Computed values

compound	symmetry	case	functional	result	observed
Ti₃Se₂Te₄	No. 156	+4.5% uniaxial strain along [11-20], other dimensions held	PBE+D3(BJ)	electronic density of states near the Fermi level (within about 0.2 eV) 0.440 states/eV per atom; elastic strain energy 12.81 meV per atom; applied uniaxial stress (σ > 0 for tension) 3.899 GPa	-
TaVN	P3m1	on the lattice of TaNbN	PBE	average nearest-neighbour interatomic distance 2.131 Å; average of the 3 shortest interatomic distances from the V site 2.091 Å	-
Li₂MgV₃O₈	No. 159	-	PBE+U	E_f -2.58 eV per atom	-
ScBN₂	No. 187	-	rVV10	E_f 0.22 eV per atom	-
lithium hexafluoromanganate(IV)	No. 164	+2% biaxial strain in the (0001) plane	PBEsol	net spin moment 0.33 μB/atom	-
cubic hafnia	No. 225	-	PBEsol	computed electronic band gap 3.63 eV	HfO2 (phase not stated): band gap 5.8 eV
K₂MgPtF₆	No. 139	at 5 GPa	PBE	atomic volume 14.8 Å³ per atom	-
yttrium tantalate	No. 4	+2% biaxial strain in the (001) plane	WC	CBM effective mass 1.32 m_0	-
Ge₂S₃Te	No. 156	-	vdW-DF-C09	electronic density of states near the Fermi level (within about 0.2 eV) 0.361 states/eV per atom	-
SnGeO₄	No. 109	+3% biaxial strain in the (001) plane	PBE0	computed E_g (direct) 3.403 eV	-
CdHgSe₂	No. 115	-4.5% biaxial strain in the (001) plane	PBEsol	elastic strain energy 16.35 meV per atom; ⟨σ_∥⟩ (tension positive) -2.055 GPa	-
MnCoPd₂	No. 47	-	r²SCAN	electronic density of states near the Fermi level (within about 0.4 eV) 0.774 states/eV per atom; maximum site-projected spin moment 4.060 μB	-